Relaxed structures from a DFT study of Cp adsorbed on Si-terminated NiSi2(111) precovered with 5.2 CH3 per nm²

They can include metastable forms and reference structures, such as a clean host or a free molecule. Learned potentials proposed many of the starting structures, and made any amorphous part.

A slab (C11H23Ni36Si72), relaxed in rev-vdW-DF2 with the first 54 atoms held:
142
Lattice="11.5344 0 0 -5.7672 9.9891 0 0 0 27.5" pbc="T T F"
Si 0 2.22 6
Si 3.845 2.22 6
Si 7.69 2.22 6
Si -1.922 5.55 6
Si 1.922 5.55 6
Si 5.767 5.55 6
Si -3.845 8.879 6
Si 0 8.879 6
Si 3.845 8.879 6
Ni 1.922 1.11 6.785
Ni 5.767 1.11 6.785
Ni 9.612 1.11 6.785
Ni 0 4.44 6.785
Ni 3.845 4.44 6.785
Ni 7.69 4.44 6.785
Ni -1.922 7.769 6.785
Ni 1.922 7.769 6.785
Ni 5.767 7.769 6.785
Si 0 0 7.57
Si 3.845 0 7.57
Si 7.69 0 7.57
Si -1.922 3.33 7.57
Si 1.922 3.33 7.57
Si 5.767 3.33 7.57
Si -3.845 6.659 7.57
Si 0 6.659 7.57
Si 3.845 6.659 7.57
Si 1.922 1.11 9.139
Si 5.767 1.11 9.139
Si 9.612 1.11 9.139
Si 0 4.44 9.139
Si 3.845 4.44 9.139
Si 7.69 4.44 9.139
Si -1.922 7.769 9.139
Si 1.922 7.769 9.139
Si 5.767 7.769 9.139
Ni 0 0 9.924
Ni 3.845 0 9.924
Ni 7.69 0 9.924
Ni -1.922 3.33 9.924
Ni 1.922 3.33 9.924
Ni 5.767 3.33 9.924
Ni -3.845 6.659 9.924
Ni 0 6.659 9.924
Ni 3.845 6.659 9.924
Si 0 2.22 10.709
Si 3.845 2.22 10.709
Si 7.69 2.22 10.709
Si -1.922 5.55 10.709
Si 1.922 5.55 10.709
Si 5.767 5.55 10.709
Si -3.845 8.879 10.709
Si 0 8.879 10.709
Si 3.845 8.879 10.709
Si -1.889 3.313 12.291
Si 1.942 3.313 12.293
Si 5.795 3.297 12.281
Si -3.806 6.65 12.286
Si 0.026 6.676 12.307
Si 3.857 6.652 12.285
Si -5.741 9.969 12.3
Si -1.884 9.96 12.311
Si 1.937 9.962 12.308
Ni 0.028 2.198 13.046
Ni 3.878 2.19 13.022
Ni 7.715 2.191 13.019
Ni -1.882 5.546 13.021
Ni 1.935 5.547 13.022
Ni 5.794 5.535 12.998
Ni -3.81 8.852 13.042
Ni 3.865 8.855 13.037
Ni 0.028 8.88 13.121
Si 3.863 4.422 13.716
Si 7.726 4.42 13.719
Si 1.965 1.083 13.787
Si 9.627 1.083 13.791
Si 0.027 4.432 13.799
Si 5.794 7.752 13.788
Si 5.798 1.114 13.902
Si -1.895 7.748 13.879
Si 1.954 7.75 13.874
Si 5.814 5.507 15.374
Si 0.047 2.178 15.5
Si 3.89 2.176 15.503
Si 7.743 2.173 15.495
Si -1.862 5.528 15.5
Si 1.952 5.531 15.495
Si -3.795 8.829 15.532
Si 3.891 8.831 15.522
Si 0.047 8.868 15.633
Ni 3.856 4.391 15.928
Ni 7.768 4.389 15.933
Ni 1.974 1.062 16.026
Ni 9.659 1.059 16.03
Ni 0.046 4.404 16.043
Ni 5.813 7.71 16.036
Ni 1.997 7.722 16.141
Ni 5.816 1.155 16.182
Ni -1.9 7.716 16.151
Si -1.88 3.289 16.869
Si 1.971 3.294 16.866
Si -5.718 9.943 16.883
Si 5.81 3.587 17.003
Si 3.978 6.517 16.961
Si 7.639 6.511 16.973
Si 0.052 6.6 16.989
Si -1.895 9.972 16.987
Si 1.993 9.97 16.987
C 5.796 4.832 18.583
C 4.567 5.795 18.738
C 7.018 5.801 18.747
C 0.081 0.092 18.775
C 2.045 3.32 18.77
C 9.528 3.296 18.768
C 0.084 6.62 18.898
C 2.01 9.942 18.892
C -1.938 9.96 18.894
H 0.003 1.15 19.055
H 8.53 2.954 19.081
H 3.058 3.065 19.117
H 1.781 4.318 19.146
H -1.253 2.633 19.216
H 1.337 2.597 19.195
H -1.845 4.309 19.16
H 3.687 5.287 19.154
H 7.893 5.297 19.177
H 5.009 9.537 19.223
H -4.75 9.677 19.178
H 3.487 0.94 19.284
H 7.67 0.967 19.302
H -0.595 5.864 19.316
H 1.103 6.426 19.266
H -0.236 7.605 19.264
H -2.612 9.168 19.253
H 1.181 9.322 19.261
H 2.95 9.504 19.256
H -0.931 9.768 19.288
H 5.794 4.193 19.49
C 5.112 6.868 19.614
C 6.46 6.875 19.615
H 4.475 7.59 20.129
H 7.087 7.605 20.131

A slab (C11H23Ni36Si72), relaxed in rev-vdW-DF2 with the first 54 atoms held:
142
Lattice="11.5344 0 0 -5.7672 9.9891 0 0 0 27.5" pbc="T T F"
Si 0 2.22 6
Si 3.845 2.22 6
Si 7.69 2.22 6
Si -1.922 5.55 6
Si 1.922 5.55 6
Si 5.767 5.55 6
Si -3.845 8.879 6
Si 0 8.879 6
Si 3.845 8.879 6
Ni 1.922 1.11 6.785
Ni 5.767 1.11 6.785
Ni 9.612 1.11 6.785
Ni 0 4.44 6.785
Ni 3.845 4.44 6.785
Ni 7.69 4.44 6.785
Ni -1.922 7.769 6.785
Ni 1.922 7.769 6.785
Ni 5.767 7.769 6.785
Si 0 0 7.57
Si 3.845 0 7.57
Si 7.69 0 7.57
Si -1.922 3.33 7.57
Si 1.922 3.33 7.57
Si 5.767 3.33 7.57
Si -3.845 6.659 7.57
Si 0 6.659 7.57
Si 3.845 6.659 7.57
Si 1.922 1.11 9.139
Si 5.767 1.11 9.139
Si 9.612 1.11 9.139
Si 0 4.44 9.139
Si 3.845 4.44 9.139
Si 7.69 4.44 9.139
Si -1.922 7.769 9.139
Si 1.922 7.769 9.139
Si 5.767 7.769 9.139
Ni 0 0 9.924
Ni 3.845 0 9.924
Ni 7.69 0 9.924
Ni -1.922 3.33 9.924
Ni 1.922 3.33 9.924
Ni 5.767 3.33 9.924
Ni -3.845 6.659 9.924
Ni 0 6.659 9.924
Ni 3.845 6.659 9.924
Si 0 2.22 10.709
Si 3.845 2.22 10.709
Si 7.69 2.22 10.709
Si -1.922 5.55 10.709
Si 1.922 5.55 10.709
Si 5.767 5.55 10.709
Si -3.845 8.879 10.709
Si 0 8.879 10.709
Si 3.845 8.879 10.709
Si -1.896 3.318 12.291
Si 1.954 3.31 12.278
Si 5.795 3.312 12.278
Si -3.816 6.644 12.301
Si 0.026 6.643 12.301
Si 3.872 6.638 12.291
Si -5.732 9.97 12.293
Si -1.887 9.973 12.295
Si 1.954 9.973 12.293
Ni 0.035 2.2 13.02
Ni 3.881 2.204 13.028
Ni 7.714 2.202 13.029
Ni 1.955 5.52 13.035
Ni 5.79 5.525 13.035
Ni 0.037 8.868 13.046
Ni 3.881 8.861 13.044
Ni -1.897 5.535 13.06
Ni -3.807 8.868 13.052
Si 1.962 1.099 13.818
Si 5.795 1.094 13.84
Si 9.644 1.1 13.782
Si 0.031 4.415 13.808
Si 3.878 4.413 13.843
Si 7.714 4.418 13.82
Si 1.955 7.739 13.789
Si 5.806 7.741 13.795
Si -1.885 7.757 13.835
Si 3.899 2.184 15.441
Si 0.039 2.181 15.455
Si 7.737 2.187 15.47
Si -1.874 5.524 15.536
Si 1.977 5.507 15.47
Si 5.812 5.522 15.476
Si 0.078 8.849 15.53
Si 3.91 8.844 15.524
Si -3.768 8.861 15.541
Ni 9.656 1.079 16.019
Ni 1.996 7.72 16.03
Ni 5.839 7.742 16.038
Ni 1.973 1.101 16.073
Ni 5.814 1.083 16.105
Ni 0.049 4.392 16.058
Ni 3.897 4.392 16.116
Ni 7.726 4.404 16.075
Ni -1.846 7.754 16.096
Si -1.878 3.284 16.92
Si 1.951 3.298 16.884
Si 5.822 3.289 16.911
Si -3.791 6.629 16.935
Si 0.081 6.613 16.927
Si 3.913 6.627 16.929
Si -5.729 9.966 16.917
Si 1.993 9.95 16.916
Si -1.862 9.978 16.996
C 11.495 0.028 18.826
C 9.631 3.274 18.82
C 0.24 6.444 18.817
C 3.978 6.569 18.83
C 7.701 6.554 18.835
C 1.97 9.887 18.809
H 2.447 0.013 18.894
C 3.538 0.166 18.929
H 3.567 2.449 19.023
H 0.967 5.646 19.029
H 4.706 5.804 19.135
H 0.972 9.575 19.144
H 7.936 0.893 19.23
H 0.402 0.966 19.193
H -1.112 2.621 19.213
H 8.652 2.923 19.18
H -1.737 4.288 19.209
H 6.846 5.945 19.16
H -2.917 6.082 19.216
H 2.997 6.288 19.237
H 2.712 9.172 19.191
H 4.68 9.974 19.154
H -0.719 6.154 19.268
H 0.575 7.383 19.277
H 4.28 7.537 19.254
H -3.916 7.557 19.276
H -5.269 9.172 19.28
C 3.909 1.508 19.451
H -1.64 8.13 19.786
C -1.552 9.209 19.851
C 4.734 1.35 20.523
C -0.853 9.92 20.779
H 5.186 2.153 21.106
H -0.252 9.502 21.586

A slab (C11H23Ni36Si72), relaxed in rev-vdW-DF2 with the first 54 atoms held:
142
Lattice="11.5344 0 0 -5.7672 9.9891 0 0 0 27.5" pbc="T T F"
Si 0 2.22 6
Si 3.845 2.22 6
Si 7.69 2.22 6
Si -1.922 5.55 6
Si 1.922 5.55 6
Si 5.767 5.55 6
Si -3.845 8.879 6
Si 0 8.879 6
Si 3.845 8.879 6
Ni 1.922 1.11 6.785
Ni 5.767 1.11 6.785
Ni 9.612 1.11 6.785
Ni 0 4.44 6.785
Ni 3.845 4.44 6.785
Ni 7.69 4.44 6.785
Ni -1.922 7.769 6.785
Ni 1.922 7.769 6.785
Ni 5.767 7.769 6.785
Si 0 0 7.57
Si 3.845 0 7.57
Si 7.69 0 7.57
Si -1.922 3.33 7.57
Si 1.922 3.33 7.57
Si 5.767 3.33 7.57
Si -3.845 6.659 7.57
Si 0 6.659 7.57
Si 3.845 6.659 7.57
Si 1.922 1.11 9.139
Si 5.767 1.11 9.139
Si 9.612 1.11 9.139
Si 0 4.44 9.139
Si 3.845 4.44 9.139
Si 7.69 4.44 9.139
Si -1.922 7.769 9.139
Si 1.922 7.769 9.139
Si 5.767 7.769 9.139
Ni 0 0 9.924
Ni 3.845 0 9.924
Ni 7.69 0 9.924
Ni -1.922 3.33 9.924
Ni 1.922 3.33 9.924
Ni 5.767 3.33 9.924
Ni -3.845 6.659 9.924
Ni 0 6.659 9.924
Ni 3.845 6.659 9.924
Si 0 2.22 10.709
Si 3.845 2.22 10.709
Si 7.69 2.22 10.709
Si -1.922 5.55 10.709
Si 1.922 5.55 10.709
Si 5.767 5.55 10.709
Si -3.845 8.879 10.709
Si 0 8.879 10.709
Si 3.845 8.879 10.709
Si -1.887 3.334 12.281
Si 1.967 3.323 12.308
Si 5.78 3.316 12.296
Si -3.814 6.645 12.297
Si 0.03 6.645 12.303
Si 3.865 6.635 12.298
Si -5.717 9.971 12.283
Si -1.89 9.972 12.302
Si 1.934 9.964 12.276
Ni 0.049 2.216 13.026
Ni 7.705 2.21 13.007
Ni -1.889 5.541 13.04
Ni 5.793 5.535 13.036
Ni -3.803 8.86 13.038
Ni 0.03 8.86 13.037
Ni 3.875 8.855 13.012
Ni 3.878 2.19 13.07
Ni 1.943 5.543 13.072
Si 9.639 1.098 13.623
Si 5.806 1.087 13.847
Si 3.873 4.422 13.808
Si 7.715 4.427 13.798
Si -1.884 7.755 13.82
Si 5.801 7.75 13.808
Si 1.956 1.088 13.85
Si 0.03 4.427 13.855
Si 1.955 7.762 13.852
Si 7.751 2.196 15.418
Si 3.909 8.862 15.428
Si 0.119 2.235 15.48
Si -1.878 5.538 15.509
Si 5.812 5.523 15.523
Si -3.781 8.842 15.508
Si 0.049 8.844 15.511
Si 3.925 2.166 15.57
Si 1.97 5.553 15.573
Ni 9.733 1.126 15.796
Ni 3.893 4.406 16.045
Ni 7.736 4.407 16.045
Ni 1.973 1.062 16.117
Ni 5.886 1.061 16.112
Ni 0.03 4.425 16.124
Ni -1.866 7.743 16.065
Ni 5.816 7.748 16.06
Ni 2.001 7.804 16.12
Si 7.916 0.073 16.949
Si 9.616 3.227 16.882
Si -3.799 6.628 16.923
Si 5.731 9.979 16.892
Si 1.986 3.306 16.972
Si 5.837 3.299 16.954
Si 3.909 6.643 16.959
Si 0.058 6.658 16.973
Si -1.844 9.953 16.967
C 9.004 0.721 18.482
C 10.473 0.181 18.622
C 9.218 2.271 18.617
C -3.808 6.616 18.829
C 5.79 3.265 18.867
C 2.093 3.364 18.878
C 3.857 6.532 18.862
C 0.058 6.673 18.88
C -1.847 9.973 18.872
H 8.336 2.8 18.998
H 4.752 9.153 19.033
H 4.115 1.001 19.237
H 6.301 2.364 19.234
H 4.753 3.236 19.224
H 2.835 4.107 19.193
H 4.605 5.819 19.237
H -3.066 5.899 19.212
H 2.862 6.199 19.185
H 6.734 6.326 19.201
H -3.572 7.616 19.22
H 2.381 2.381 19.271
H 1.118 3.633 19.3
H 6.283 4.151 19.293
H 0.764 5.922 19.262
H -0.944 6.435 19.265
H 4.042 7.51 19.326
H 0.363 7.661 19.257
H -1.064 9.309 19.265
H -2.824 9.642 19.256
H 8.488 0.414 19.42
C -0.43 1.197 19.499
C -1.133 2.35 19.504
H 0.513 1.029 20.02
H -0.856 3.261 20.039

A slab (C11H23Ni36Si72), relaxed in rev-vdW-DF2 with the first 54 atoms held:
142
Lattice="11.5344 0 0 -5.7672 9.9891 0 0 0 27.5" pbc="T T F"
Si 0 2.22 6
Si 3.845 2.22 6
Si 7.69 2.22 6
Si -1.922 5.55 6
Si 1.922 5.55 6
Si 5.767 5.55 6
Si -3.845 8.879 6
Si 0 8.879 6
Si 3.845 8.879 6
Ni 1.922 1.11 6.785
Ni 5.767 1.11 6.785
Ni 9.612 1.11 6.785
Ni 0 4.44 6.785
Ni 3.845 4.44 6.785
Ni 7.69 4.44 6.785
Ni -1.922 7.769 6.785
Ni 1.922 7.769 6.785
Ni 5.767 7.769 6.785
Si 0 0 7.57
Si 3.845 0 7.57
Si 7.69 0 7.57
Si -1.922 3.33 7.57
Si 1.922 3.33 7.57
Si 5.767 3.33 7.57
Si -3.845 6.659 7.57
Si 0 6.659 7.57
Si 3.845 6.659 7.57
Si 1.922 1.11 9.139
Si 5.767 1.11 9.139
Si 9.612 1.11 9.139
Si 0 4.44 9.139
Si 3.845 4.44 9.139
Si 7.69 4.44 9.139
Si -1.922 7.769 9.139
Si 1.922 7.769 9.139
Si 5.767 7.769 9.139
Ni 0 0 9.924
Ni 3.845 0 9.924
Ni 7.69 0 9.924
Ni -1.922 3.33 9.924
Ni 1.922 3.33 9.924
Ni 5.767 3.33 9.924
Ni -3.845 6.659 9.924
Ni 0 6.659 9.924
Ni 3.845 6.659 9.924
Si 0 2.22 10.709
Si 3.845 2.22 10.709
Si 7.69 2.22 10.709
Si -1.922 5.55 10.709
Si 1.922 5.55 10.709
Si 5.767 5.55 10.709
Si -3.845 8.879 10.709
Si 0 8.879 10.709
Si 3.845 8.879 10.709
Si -1.884 3.31 12.291
Si 1.955 3.313 12.282
Si 5.796 3.313 12.292
Si -3.816 6.639 12.286
Si 0.031 6.639 12.289
Si 3.872 6.65 12.293
Si -5.736 9.975 12.295
Si -1.899 9.967 12.291
Si 1.953 9.974 12.303
Ni 0.045 2.207 13.03
Ni 3.87 2.196 13.032
Ni 7.729 2.207 13.049
Ni -1.884 5.526 13.034
Ni 1.954 5.528 13.033
Ni 5.789 5.534 13.033
Ni -3.819 8.857 13.037
Ni 0.026 8.857 13.046
Ni 3.877 8.871 13.053
Si 1.952 1.08 13.842
Si 5.796 1.095 13.784
Si 9.663 1.104 13.829
Si 0.033 4.419 13.832
Si 3.877 4.418 13.815
Si 7.721 4.429 13.801
Si -1.895 7.745 13.814
Si 1.957 7.743 13.798
Si 5.794 7.752 13.834
Si 0.076 2.19 15.483
Si 3.896 2.175 15.476
Si 7.762 2.2 15.532
Si -1.854 5.502 15.472
Si 1.982 5.525 15.476
Si 5.802 5.52 15.473
Si -3.791 8.841 15.48
Si 0.054 8.843 15.524
Si 3.913 8.873 15.546
Ni 5.834 1.082 16.02
Ni 7.732 4.427 16.048
Ni 1.985 7.746 16.04
Ni 1.98 1.065 16.107
Ni 9.698 1.11 16.082
Ni 0.076 4.402 16.088
Ni 3.887 4.39 16.067
Ni -1.871 7.722 16.067
Ni 5.817 7.733 16.097
Si 1.98 3.288 16.928
Si 5.818 3.295 16.907
Si -3.793 6.633 16.895
Si 0.063 6.627 16.936
Si 3.884 6.611 16.928
Si -1.849 9.957 16.912
Si 1.984 9.97 16.928
Si -1.87 3.335 16.956
Si -5.685 9.948 16.994
C 7.721 0 18.839
C 5.839 3.304 18.811
C -2.031 3.63 18.841
C 3.787 6.471 18.822
C 0.03 6.625 18.842
C -1.809 9.912 18.799
C 5.623 9.862 18.943
H 8.905 4.54 18.996
H 4.523 9.755 18.969
H 2.888 5.895 19.087
H 6.69 0.083 19.205
H 3.983 0.941 19.212
H 8.292 0.856 19.225
H 6.562 2.573 19.198
H 4.838 3.059 19.196
H 6.126 4.302 19.175
H 0.668 5.815 19.223
H 4.665 5.932 19.204
H -0.999 6.464 19.195
H 0.397 7.581 19.242
H 2.392 9.067 19.247
H -0.94 9.344 19.159
H -2.719 9.411 19.154
H 9.003 2.794 19.35
H -1.044 3.78 19.296
H 3.745 7.454 19.312
H 0.022 2.107 19.374
H 6.189 7.704 19.435
C 0.303 1.099 19.66
C 6.289 8.755 19.688
C 1.116 0.743 20.689
C -4.526 9.283 20.714
H 1.607 1.426 21.383
H -3.936 8.72 21.437

A slab (C11H23Ni36Si72), relaxed in rev-vdW-DF2 with the first 54 atoms held:
142
Lattice="11.5344 0 0 -5.7672 9.9891 0 0 0 27.5" pbc="T T F"
Si 0 2.22 6
Si 3.845 2.22 6
Si 7.69 2.22 6
Si -1.922 5.55 6
Si 1.922 5.55 6
Si 5.767 5.55 6
Si -3.845 8.879 6
Si 0 8.879 6
Si 3.845 8.879 6
Ni 1.922 1.11 6.785
Ni 5.767 1.11 6.785
Ni 9.612 1.11 6.785
Ni 0 4.44 6.785
Ni 3.845 4.44 6.785
Ni 7.69 4.44 6.785
Ni -1.922 7.769 6.785
Ni 1.922 7.769 6.785
Ni 5.767 7.769 6.785
Si 0 0 7.57
Si 3.845 0 7.57
Si 7.69 0 7.57
Si -1.922 3.33 7.57
Si 1.922 3.33 7.57
Si 5.767 3.33 7.57
Si -3.845 6.659 7.57
Si 0 6.659 7.57
Si 3.845 6.659 7.57
Si 1.922 1.11 9.139
Si 5.767 1.11 9.139
Si 9.612 1.11 9.139
Si 0 4.44 9.139
Si 3.845 4.44 9.139
Si 7.69 4.44 9.139
Si -1.922 7.769 9.139
Si 1.922 7.769 9.139
Si 5.767 7.769 9.139
Ni 0 0 9.924
Ni 3.845 0 9.924
Ni 7.69 0 9.924
Ni -1.922 3.33 9.924
Ni 1.922 3.33 9.924
Ni 5.767 3.33 9.924
Ni -3.845 6.659 9.924
Ni 0 6.659 9.924
Ni 3.845 6.659 9.924
Si 0 2.22 10.709
Si 3.845 2.22 10.709
Si 7.69 2.22 10.709
Si -1.922 5.55 10.709
Si 1.922 5.55 10.709
Si 5.767 5.55 10.709
Si -3.845 8.879 10.709
Si 0 8.879 10.709
Si 3.845 8.879 10.709
Si -1.904 3.311 12.282
Si 1.95 3.314 12.291
Si 5.787 3.316 12.301
Si -3.826 6.647 12.295
Si 3.884 6.633 12.287
Si 0.027 6.651 12.282
Si -5.726 9.969 12.286
Si -1.9 9.978 12.3
Si 1.975 9.958 12.286
Ni 0.021 2.207 13.024
Ni 7.712 2.187 13.014
Ni -1.896 5.534 13.025
Ni 1.947 5.537 13.024
Ni 0.04 8.874 13.015
Ni 3.862 2.211 13.065
Ni 5.801 5.543 13.072
Ni 3.927 8.832 13.061
Ni -3.823 8.853 13.068
Si 1.937 1.092 13.813
Si 5.791 1.095 13.825
Si 9.642 1.083 13.785
Si 0.031 4.423 13.781
Si 3.868 4.435 13.823
Si 7.725 4.402 13.782
Si -1.874 7.757 13.782
Si 1.961 7.756 13.786
Si 5.83 7.732 13.947
Si 7.728 2.165 15.444
Si 0.066 8.865 15.445
Si 0.025 2.222 15.46
Si 3.866 2.207 15.547
Si -1.868 5.517 15.462
Si 1.94 5.527 15.463
Si 5.829 5.505 15.534
Si -3.777 8.849 15.526
Si 3.95 8.819 15.468
Ni 9.645 1.056 16.029
Ni 0.038 4.422 16.031
Ni 7.755 4.369 16.021
Ni -1.836 7.746 16.021
Ni 1.989 7.766 16.03
Ni 1.925 1.082 16.067
Ni 5.796 1.087 16.09
Ni 3.873 4.449 16.081
Ni 5.895 7.697 16.312
Si -0.002 0.041 16.914
Si -1.861 3.275 16.91
Si 1.942 3.315 16.942
Si 5.822 3.303 16.922
Si -3.658 6.548 16.923
Si 0.073 6.641 16.907
Si 3.81 6.64 16.923
Si -1.881 9.954 16.919
Si 1.958 9.969 16.898
C 5.62 7.866 18.377
C 4.274 7.21 18.735
C 5.511 9.36 18.732
C -1.721 3.071 18.803
C 5.829 3.355 18.826
H -2.321 5.721 18.777
C -3.258 6.286 18.77
C 0.296 6.691 18.801
C -1.988 9.944 18.821
C 1.94 3.284 18.85
H 6.445 7.394 18.898
H -0.913 2.354 19.007
H 1.313 6.345 19.04
H -2.879 9.386 19.149
H 3.701 0.98 19.208
H 1.288 2.48 19.222
H 5.044 2.701 19.231
H 8.878 2.66 19.211
H 6.797 2.997 19.206
H 2.957 3.112 19.227
H 5.657 4.378 19.191
H 0.196 7.728 19.155
H -1.486 4.008 19.325
H 1.58 4.241 19.254
H 7.518 5.684 19.292
H -0.422 6.061 19.342
H -3.089 7.225 19.317
C 3.491 8.313 19.35
H -1.092 9.473 19.252
C 4.164 9.484 19.347
H 4.362 6.314 19.375
H -5.204 9.736 19.369
H 9.539 0.428 19.751
H 2.488 8.185 19.755
